Calculated properties

We ran r²SCAN on RuRh5Al6 (Immm) and found that its DOS at EF is 0.15 per eV per atom. When Sr2Cu2TeSeF2 (P4mm) is calculated with r2SCAN shifted to the HSE06 gap, the long-wavelength limit of the optical refractive index n∞ is 2.40, the high-frequency dielectric constant is 5.76, the RI at 589 nm is 2.59, the optical birefringence (λ → ∞) is 0.134, the birefringence (λ = 589 nm) is 0.217 and the direct absorption onset at α = 1 μm⁻¹ is 2.37 eV. When CoPt5Cu4 (P4/mmm) is calculated with r²SCAN, the C11 is 352 GPa, the C12 is 135 GPa, the C13 is 182 GPa, the C33 is 246 GPa, the C44 is 99.5 GPa and the C66 is 49.3 GPa. When Ba3Zn4 (Cmcm) is calculated with r²SCAN (remark: metallic, and in good metals electrons carry most of the heat), the bulk/shear modulus ratio is 3.08, the compressional wave velocity is 2.44 km s⁻¹, the sound velocity vT (shear mode) is 1.16 km s⁻¹, the average speed of sound is 1.31 km s⁻¹, the Debye temperature is 124 K and the minimum lattice thermal conductivity is 0.27 W/m·K. We ran HSE06 on Ba2TiTaO6 (Immm) and found that its calculated band gap is 1.29 eV. We ran r²SCAN on MoCrMn (Imma) and found that its atomic volume is 13.0 Å³ per atom. When the Mössbauer hyperfine parameters of 121Sb in Rb2AuSbBr6 (P1) is calculated with r2SCAN+rVV10, the isomer shift at Sb nuclei (InSb standard) is -8.91 mm/s, the eQV_zz(Sb) is -1.53 mm/s, the main component Vzz of the EFG tensor at Sb is 3.50 ×10²¹ V/m² and the η of the EFG at Sb is 0.36. When C9H16O4 (P-1) is calculated with r2SCAN with spin–orbit coupling, the spin splitting of the valence band is 0.00 meV, the coefficient α of the SOC-induced valence-band spin splitting is 0.00 eV Å, the SOC-induced conduction-band spin splitting is 0.00 meV and the coefficient α of the linear-in-k spin splitting in the conduction band is 0.00 eV Å. When Ni2AuSe4 (P-1) is calculated with r²SCAN, the unscreened Drude plasma frequency ħω_p is 2.72 eV, the minimum Drude plasma frequency over polarization directions is 1.96 eV, the lowest plasmon energy is 18.42 eV, the localized surface plasmon resonance quality factor −ε1/ε2 at 633 nm is 0.10, the fraction of incident sunlight absorbed by an opaque specimen is 53 % and the daylight transmittance of a 10 nm film is 42 %. We ran r²SCAN on SmCoGe (Pnma) and found that its bulk modulus K is 67 GPa. When C10H14MnN4O8 (P-1) is calculated with r2SCAN+rVV10, the mean atoms-in-molecules (AIM) charge on Mn is 1.57 e, the mean atoms-in-molecules (AIM) charge on C is 0.57 e, the mean atoms-in-molecules (AIM) charge on O is -1.27 e, the mean atoms-in-molecules (AIM) charge on N is -0.73 e and the mean atoms-in-molecules (AIM) charge on H is 0.42 e. When Ba2BeNpS5 (Cmc21) is calculated with r2SCAN+rVV10, the hole effective mass along [100] is 3.3 m_0, the b-axis hole effective mass is 8.5 m_0 and the m*h,∥c is 27 m_0. When BaCaAg2P2 (P-3m1) is calculated with r²SCAN, the electron band mass is 0.68 m_0. We ran r2SCAN+rVV10 on BaYAuTeSe2 (Cmcm) and found that its first-neighbor distance r(Au–Se) is 2.62 Å, its first-neighbor distance r(Au–Te) is 2.77 Å, its first-neighbor distance r(Y–Se) is 2.92 Å and its first-neighbor distance r(Ba–Se) is 3.35 Å. When Cs2Mo5O16 (C2/c) is calculated with r²SCAN, the splitting of the top two valence bands is 0.00 eV. We ran HSE06 on KSr2Nb3O9 (P-3m1) and found that its calculated band gap is 0.00 eV.